{"compound": "GdYO2Br2", "space_group": "P4mm", "system": "155Gd Mössbauer spectrum", "method": "r2SCAN+rVV10", "isomer shift δ at the Gd site referred to a source embedded in SmPd₃ [mm/s]": 0.51, "signed quadrupole coupling constant (QCC) of Gd [mm/s]": 6.00, "V_zz(Gd) [×10²¹ V/m²]": 13.6, "asymmetry parameter of the electric field gradient at Gd": 0.00}
{"compound": "cubic Gd₂BaO₄", "space_group": "Fd3̄m, cubic", "system": "155Gd Mössbauer parameters", "method": "DFT (r2SCAN)", "isomer shift δ at the Gd site referred to a source embedded in SmPd₃ [mm/s]": 0.52, "signed quadrupole coupling constant (QCC) of Gd [mm/s]": -9.79, "V_zz(Gd) [×10²¹ V/m²]": -22.2, "asymmetry parameter of the electric field gradient at Gd": 0.00}
{"compound": "orthorhombic HgNi₂Gd", "space_group": "Pmma, orthorhombic", "system": "155Gd Mössbauer parameters", "method": "DFT (r2SCAN)", "isomer shift δ at the Gd site referred to a source embedded in SmPd₃ [mm/s]": 0.28, "signed quadrupole coupling constant (QCC) of Gd [mm/s]": 2.12, "V_zz(Gd) [×10²¹ V/m²]": 4.81, "asymmetry parameter of the electric field gradient at Gd": 0.29}
{"compound": "LaGdIn6", "space_group": "P4/mmm", "system": "155Gd Mössbauer spectrum", "method": "DFT (r2SCAN)", "isomer shift δ at the Gd site referred to a source embedded in SmPd₃ [mm/s]": 0.60, "signed quadrupole coupling constant (QCC) of Gd [mm/s]": -1.02, "V_zz(Gd) [×10²¹ V/m²]": -2.33, "asymmetry parameter of the electric field gradient at Gd": 0.10}
{"compound": "Gd(CN2)Cl", "space_group": "P21/m", "system": "155Gd Mössbauer spectrum", "method": "DFT (r2SCAN)", "isomer shift δ at the Gd site referred to a source embedded in SmPd₃ [mm/s]": 0.60, "signed quadrupole coupling constant (QCC) of Gd [mm/s]": -6.22, "V_zz(Gd) [×10²¹ V/m²]": -14.1, "asymmetry parameter of the electric field gradient at Gd": 0.30}
{"compound": "hexagonal Cd₂Gd", "space_group": "P6/mmm, hexagonal", "system": "155Gd Mössbauer parameters", "method": "DFT (r2SCAN)", "isomer shift δ at the Gd site referred to a source embedded in SmPd₃ [mm/s]": 0.43, "signed quadrupole coupling constant (QCC) of Gd [mm/s]": -2.75, "V_zz(Gd) [×10²¹ V/m²]": -6.25, "asymmetry parameter of the electric field gradient at Gd": 0.00}
{"compound": "monoclinic C₄H₅GdN₂O₇S", "space_group": "P2₁/c, monoclinic", "system": "155Gd Mössbauer parameters", "method": "r2SCAN+rVV10", "isomer shift δ at the Gd site referred to a source embedded in SmPd₃ [mm/s]": 0.58, "signed quadrupole coupling constant (QCC) of Gd [mm/s]": 3.41, "V_zz(Gd) [×10²¹ V/m²]": 7.74, "asymmetry parameter of the electric field gradient at Gd": 0.71}
{"compound": "GdSeI", "space_group": "Pmmn", "system": "155Gd Mössbauer spectrum", "method": "r2SCAN+rVV10", "isomer shift δ at the Gd site referred to a source embedded in SmPd₃ [mm/s]": 0.53, "signed quadrupole coupling constant (QCC) of Gd [mm/s]": -0.78, "V_zz(Gd) [×10²¹ V/m²]": -1.77, "asymmetry parameter of the electric field gradient at Gd": 0.08}
{"compound": "trigonal TlGdSe₂O₈", "space_group": "P3̄m1, trigonal", "system": "155Gd Mössbauer parameters", "method": "DFT (r2SCAN)", "isomer shift δ at the Gd site referred to a source embedded in SmPd₃ [mm/s]": 0.58, "signed quadrupole coupling constant (QCC) of Gd [mm/s]": -1.56, "V_zz(Gd) [×10²¹ V/m²]": -3.53, "asymmetry parameter of the electric field gradient at Gd": 0.00}
{"compound": "CsGd(SO4)2", "space_group": "R32", "system": "155Gd Mössbauer spectrum", "method": "DFT (r2SCAN)", "isomer shift δ at the Gd site referred to a source embedded in SmPd₃ [mm/s]": 0.57, "signed quadrupole coupling constant (QCC) of Gd [mm/s]": -6.22, "V_zz(Gd) [×10²¹ V/m²]": -14.1, "asymmetry parameter of the electric field gradient at Gd": 0.00}
{"compound": "orthorhombic CuGdSrTe₂Se", "space_group": "Cmcm, orthorhombic", "system": "155Gd Mössbauer parameters", "method": "r2SCAN+rVV10", "isomer shift δ at the Gd site referred to a source embedded in SmPd₃ [mm/s]": 0.56, "signed quadrupole coupling constant (QCC) of Gd [mm/s]": -1.14, "V_zz(Gd) [×10²¹ V/m²]": -2.60, "asymmetry parameter of the electric field gradient at Gd": 0.38}
{"compound": "monoclinic gadolinium disulfide (GdS₂)", "space_group": "P2₁/c, monoclinic", "system": "155Gd Mössbauer parameters", "method": "DFT (r2SCAN)", "isomer shift δ at the Gd site referred to a source embedded in SmPd₃ [mm/s]": 0.61, "signed quadrupole coupling constant (QCC) of Gd [mm/s]": -3.32, "V_zz(Gd) [×10²¹ V/m²]": -7.54, "asymmetry parameter of the electric field gradient at Gd": 0.83}